Simulation summary

r²SCAN+rVV10 gives tetragonal TmOI (space group P4/nmm) an electron density of states mass of 4.3 m_e, an effective density of conduction states at 300 K of 2.3e+20 per cm³, a distance to the next conduction band of 0.00 eV, a hole mass of 0.65 m_e, a hole density of states mass of 3.5 m_e and an effective density of valence states at 300 K of 1.7e+20 per cm³.
r²SCAN+rVV10 predicts that monoclinic Rb3SmTm2S6 (space group C2/m) has an electron density of states mass of 1.3 m_e, an effective density of conduction states at 300 K of 3.8e+19 per cm³, a distance to the next conduction band of 0.48 eV, a hole mass of 0.90 m_e, a hole density of states mass of 1.7 m_e and an effective density of valence states at 300 K of 5.7e+19 per cm³.
r²SCAN+rVV10 predicts that Tl2PtI4Br2 (space group C2/m) has an electron density of states mass of 0.54 m_e, an effective density of conduction states at 300 K of 9.9e+18 per cm³, a distance to the next conduction band of 1.06 eV, a hole mass of 0.91 m_e, a hole density of states mass of 1.9 m_e and an effective density of valence states at 300 K of 6.6e+19 per cm³.
r²SCAN+U gives double perovskite LiLa2MoO6 an electron density of states mass of 2.9 m_e, an effective density of conduction states at 300 K of 1.2e+20 per cm³, a distance to the next conduction band of its spin of 0.00 eV, a distance to the conduction bottom of the other spin of 0.46 eV, a hole mass of 9.7 m_e and a hole density of states mass of 6.9 m_e.
DFT-r2SCAN gives Cs2RbHgF5 (space group Immm) an electron density of states mass of 0.68 m_e, an effective density of conduction states at 300 K of 1.4e+19 per cm³, a distance to the next conduction band of 2.42 eV, a hole mass of 1.7 m_e, a hole density of states mass of 7.9 m_e and an effective density of valence states at 300 K of 5.5e+20 per cm³.
DFT-r2SCAN gives triclinic Na4Sn4(C2O4)3F6 (space group P-1) an electron density of states mass of 6.4 m_e, an effective density of conduction states at 300 K of 4.1e+20 per cm³, a distance to the next conduction band of 0.09 eV, a hole mass of 3.0 m_e, a hole density of states mass of 5.6 m_e and an effective density of valence states at 300 K of 3.3e+20 per cm³.
DFT-r2SCAN gives monoclinic Li2Dy2HfS6 (space group C2/m) an electron density of states mass of 1.2 m_e, an effective density of conduction states at 300 K of 3.4e+19 per cm³, a distance to the next conduction band of 0.37 eV, a hole mass of 1.0 m_e, a hole density of states mass of 2.7 m_e and an effective density of valence states at 300 K of 1.1e+20 per cm³.
r²SCAN+U+rVV10 gives monoclinic Rb2VCl4F2 (space group C2/m) an electron density of states mass of 14 m_e, an effective density of conduction states at 300 K of 1.3e+21 per cm³, a distance to the next conduction band of its spin of 0.00 eV, a hole mass of 14 m_e, a hole density of states mass of 11 m_e and an effective density of valence states at 300 K of 8.7e+20 per cm³.
r²SCAN+rVV10 predicts that orthorhombic C4H10I3NOPb (space group P212121) has an electron density of states mass of 3.2 m_e, an effective density of conduction states at 300 K of 1.4e+20 per cm³, a distance to the next conduction band of 0.00 eV, a hole mass of 1.7 m_e, a hole density of states mass of 5.0 m_e and an effective density of valence states at 300 K of 2.8e+20 per cm³.
DFT-r2SCAN gives orthorhombic Al2GeO4 (space group Ama2) an electron density of states mass of 1.1 m_e, an effective density of conduction states at 300 K of 2.7e+19 per cm³, a distance to the next conduction band of 0.67 eV, a hole mass of 3.5 m_e, a hole density of states mass of 5.5 m_e and an effective density of valence states at 300 K of 3.3e+20 per cm³.
DFT-r2SCAN predicts that Na2Cd2TeO6 (space group C2/m) has an electron density of states mass of 0.36 m_e, an effective density of conduction states at 300 K of 5.5e+18 per cm³, a distance to the next conduction band of 3.54 eV, a hole mass of 8.4 m_e, a hole density of states mass of 12 m_e and an effective density of valence states at 300 K of 1e+21 per cm³.
r²SCAN+rVV10 predicts that KBiS2 (space group R-3m) has an electron density of states mass of 0.44 m_e, an effective density of conduction states at 300 K of 7.4e+18 per cm³, a distance to the next conduction band of 1.32 eV, a hole mass of 1.7 m_e, a hole density of states mass of 13 m_e and an effective density of valence states at 300 K of 1.2e+21 per cm³.
DFT-r2SCAN gives AgMgP2O7 (space group C2) an electron density of states mass of 9.6 m_e, an effective density of conduction states at 300 K of 7.4e+20 per cm³, a distance to the next conduction band of its spin of 4.72 eV, a hole mass of 13 m_e, a hole density of states mass of 13 m_e and an effective density of valence states at 300 K of 1.2e+21 per cm³.
r²SCAN+U gives Na2NiPd2O6 (space group C2/m) an electron density of states mass of 3.7 m_e, an effective density of conduction states at 300 K of 1.8e+20 per cm³, a distance to the next conduction band of its spin of 0.04 eV, a hole mass of 11 m_e, a hole density of states mass of 12 m_e and an effective density of valence states at 300 K of 1e+21 per cm³.
DFT-r2SCAN gives trigonal Ac2TeSF2 (space group P-3m1) an electron density of states mass of 0.37 m_e, an effective density of conduction states at 300 K of 5.7e+18 per cm³, a distance to the next conduction band of 1.49 eV, a hole mass of 1.1 m_e, a hole density of states mass of 2.1 m_e and an effective density of valence states at 300 K of 7.5e+19 per cm³.
r²SCAN+rVV10 predicts that monoclinic Cs2Sc2PaTe6 (space group C2/m) has an electron density of states mass of 1.7 m_e, an effective density of conduction states at 300 K of 5.5e+19 per cm³, a distance to the next conduction band of its spin of 0.02 eV, a distance to the conduction bottom of the other spin of 0.08 eV, a hole density of states mass of 16 m_e and an effective density of valence states at 300 K of 1.6e+21 per cm³.
DFT-r2SCAN predicts that monoclinic La13Gd3O24 (space group C2) has an electron density of states mass of 0.59 m_e, an effective density of conduction states at 300 K of 1.2e+19 per cm³, a distance to the next conduction band of its spin of 0.32 eV, a distance to the conduction bottom of the other spin of 0.02 eV, a hole mass of 9.0 m_e and a hole density of states mass of 7.2 m_e.
r²SCAN+U+rVV10 gives monoclinic CsTiSnCl6 (space group C2) an electron density of states mass of 7.7 m_e, an effective density of conduction states at 300 K of 5.4e+20 per cm³, a distance to the next conduction band of its spin of 0.04 eV, a distance to the conduction bottom of the other spin of 0.65 eV, a hole mass of 9.9 m_e and a hole density of states mass of 5.7 m_e.
DFT-r2SCAN gives monoclinic NaTmGe2O6 (space group C2/c) an electron density of states mass of 0.43 m_e, an effective density of conduction states at 300 K of 7e+18 per cm³, a distance to the next conduction band of 1.85 eV, a hole mass of 6.3 m_e, a hole density of states mass of 7.5 m_e and an effective density of valence states at 300 K of 5.2e+20 per cm³.
r²SCAN+rVV10 predicts that K3PaPu3Se8 (space group R-3m) has an electron density of states mass of 18 m_e, an effective density of conduction states at 300 K of 1.9e+21 per cm³, a distance to the next conduction band of its spin of 0.01 eV, a distance to the conduction bottom of the other spin of 1.00 eV, a hole density of states mass of 7.9 m_e and an effective density of valence states at 300 K of 5.6e+20 per cm³.
DFT-r2SCAN gives orthorhombic LiAuCm4O8 (space group Cmmm) an electron density of states mass of 3.4 m_e, an effective density of conduction states at 300 K of 1.6e+20 per cm³, a distance to the next conduction band of its spin of 2.06 eV, a hole mass of 2.7 m_e, a hole density of states mass of 5.3 m_e and an effective density of valence states at 300 K of 3e+20 per cm³.
r²SCAN+rVV10 gives monoclinic Na2CeNp2S6 (space group C2/m) an electron density of states mass of 1.8 m_e, an effective density of conduction states at 300 K of 6.2e+19 per cm³, a distance to the next conduction band of its spin of 0.05 eV, a distance to the conduction bottom of the other spin of 0.78 eV, a hole mass of 6.7 m_e and a hole density of states mass of 8.7 m_e.
r²SCAN+U predicts that triclinic MgMnB2O5 (space group P-1) has an electron density of states mass of 0.50 m_e, an effective density of conduction states at 300 K of 8.8e+18 per cm³, a distance to the next conduction band of its spin of 0.90 eV, a hole mass of 5.8 m_e, a hole density of states mass of 12 m_e and an effective density of valence states at 300 K of 9.8e+20 per cm³.
r²SCAN+rVV10 gives trigonal CaMg2BiAs (space group P3m1) an electron density of states mass of 1.8 m_e, an effective density of conduction states at 300 K of 6.1e+19 per cm³, a distance to the next conduction band of 0.93 eV, a hole mass of 0.45 m_e, a hole density of states mass of 0.90 m_e and an effective density of valence states at 300 K of 2.2e+19 per cm³.
r²SCAN+U gives monoclinic BaYbFe4O7 (space group P21) an electron density of states mass of 10 m_e, an effective density of conduction states at 300 K of 8e+20 per cm³, a distance to the next conduction band of its spin of 0.00 eV, a distance to the conduction bottom of the other spin of 1.35 eV, a hole mass of 22 m_e and a hole density of states mass of 9.6 m_e.
r²SCAN+U gives rhombohedral MnSc2TiO6 (space group R3) an electron density of states mass of 13 m_e, an effective density of conduction states at 300 K of 1.2e+21 per cm³, a distance to the next conduction band of its spin of 0.01 eV, a hole mass of 24 m_e, a hole density of states mass of 24 m_e and an effective density of valence states at 300 K of 3e+21 per cm³.
DFT-r2SCAN predicts that trigonal CsNaThF6 (space group P-3) has an electron density of states mass of 8.6 m_e, an effective density of conduction states at 300 K of 6.3e+20 per cm³, a distance to the next conduction band of 0.11 eV, a hole mass of 21 m_e, a hole density of states mass of 26 m_e and an effective density of valence states at 300 K of 3.2e+21 per cm³.
r²SCAN+rVV10 predicts that rhombohedral RbLi2YBr6 (space group R3) has an electron density of states mass of 14 m_e, an effective density of conduction states at 300 K of 1.3e+21 per cm³, a distance to the next conduction band of 0.01 eV, a hole mass of 3.3 m_e, a hole density of states mass of 14 m_e and an effective density of valence states at 300 K of 1.3e+21 per cm³.
DFT-r2SCAN predicts that tetragonal Tl2InPaF8 (space group I-4m2) has an electron density of states mass of 31 m_e, an effective density of conduction states at 300 K of 4.4e+21 per cm³, a distance to the next conduction band of 0.00 eV, a hole mass of 5.4 m_e, a hole density of states mass of 6.5 m_e and an effective density of valence states at 300 K of 4.2e+20 per cm³.
r²SCAN+U gives orthorhombic Rb2NaFeO3 (space group Cmme) an electron density of states mass of 0.94 m_e, an effective density of conduction states at 300 K of 2.3e+19 per cm³, a distance to the next conduction band of its spin of 0.08 eV, a hole mass of 28 m_e, a hole density of states mass of 19 m_e and an effective density of valence states at 300 K of 2e+21 per cm³.
r²SCAN+rVV10 gives SiBrCl (space group Cc) an electron density of states mass of 2.2 m_e, an effective density of conduction states at 300 K of 8.3e+19 per cm³, a distance to the next conduction band of 1.09 eV, a hole mass of 0.69 m_e, a hole density of states mass of 2.4 m_e and an effective density of valence states at 300 K of 9.1e+19 per cm³.
r²SCAN+U+rVV10 gives monoclinic RbCoFeCl6 (space group C2) an electron density of states mass of 14 m_e, an effective density of conduction states at 300 K of 1.4e+21 per cm³, a distance to the next conduction band of its spin of 0.00 eV, a distance to the conduction bottom of the other spin of 3.36 eV, a hole mass of 6.3 m_e and a hole density of states mass of 7.3 m_e.